- (101)-oriented alpha-cristobalite SiO2 with a silanol number of 4.9 OH/nm2 (all single silanols), reaction O-SiHMe2* + NH3 → O-SiMe2(NH2)* + H2 (co-reactant's ligand exchange; following O-H* + SiH2Me2 → O-SiHMe2* + H2; the grafted Si is bonded to one O of the surface), calculated in a cell of 1.63 square nanometers: r2SCAN+rVV10 zero-point correction to the activation barrier (from the adsorbed state) -0.07 eV, zero-point correction to the transition-state energy (relative to the separated reactants) 0.03 eV, zero-point correction to the adsorption energy before reaction 0.10 eV, zero-point correction to the reaction energy (from the separated reactants to the separated products) -0.14 eV